DFT (PBEsol) run on LuZnAl (space group No. 74) finished: atomic volume = 18 Å^3/atom
HSE06 hybrid DFT run on CaLaAgSeTe2 (space group No. 63) (remark: without LO-TO splitting) finished: highest phonon wavenumber at q = 0 (without LO–TO splitting) = 161 cm⁻¹
DFT (PBEsol) run on MgLaRh4 (space group F-43m) finished: bulk resistivity at room temperature = 56 μΩ cm
rMS-RPBEl run on TiAuZn4 (space group P6/mmm) finished: mean density of states in a window of roughly ±0.2 eV centred on EF = 0.494 states/eV per atom
r2SCAN meta-GGA run on Ta2AuAl (space group No. 35) finished: E_form = -0.2 eV per atom
HSE06 hybrid DFT run on HfVSi2O7 (space group No. 5), at p = 3 GPa finished: largest on-site spin moment = 2.420 Bohr magnetons
LAK run on Si7C (space group No. 115), -2.4% biaxial (110) strain at constant perpendicular cell length finished: energy relative to the unstrained structure = 17.84 meV/atom, ⟨σ∥⟩ (tension positive) = -7.022 GPa
r2SCAN meta-GGA run on Cd7S2Se3Te2 (space group R3m) finished: lowest ω_opt(Γ) (< 0 if imaginary) = 17.73 cm⁻¹, directionally averaged lattice thermal conductivity κL at 300 K = 3.680 W m-1 K-1, basal-plane (⊥ c) lattice thermal conductivity at T = 300 K = 3.933 W m-1 K-1, c-axis lattice thermal conductivity at 300 K = 3.174 W m-1 K-1, κl,avg (300 K, no isotope scattering) = 3.731 W m-1 K-1
PET-OMat-S (machine-learned potential) run on Sc4Ag4Al3In (space group No. 44) finished: E_form = -0.4 eV per atom
MACE-MPA-0+D3(BJ) (machine-learned potential) run on TiSnPtSe6 (space group No. 8) finished: lowest ω_opt(Γ) (< 0 if imaginary) = 47.32 cm⁻¹
r2SCAN meta-GGA run on Zn4SnGeO8 (space group F-43m) (remark: without LO-TO splitting) finished: highest phonon wavenumber at q = 0 (without LO–TO splitting) = 746 cm⁻¹
BLYP run on Rb2AgTeH (space group P4/mmm) finished: mean density of states in a window of roughly ±0.4 eV centred on EF = 0.218 states/eV per atom
r2SCAN+SOC run on Au3In (space group P4/mmm) finished: E_form = -0.1 eV per atom
HSE06 hybrid DFT run on LaYGe2 (space group No. 38) finished: calculated energy band gap = 0.0 eV
r2SCAN meta-GGA run on wurtsalt ZnZrN2 finished: cell parameter a = 3.279 Å, unit-cell parameter c = 5.275 Å, calculated density = 6.242 g/cm^3, mean NN distance = 2.035 Å, mean separation ⟨d⟩ between zirconium and its 6 closest neighbors = 2.231 Å
DFT (PBEsol) run on Hf2PdCu3 (space group No. 99) finished: bulk resistivity at room temperature = 31 μΩ cm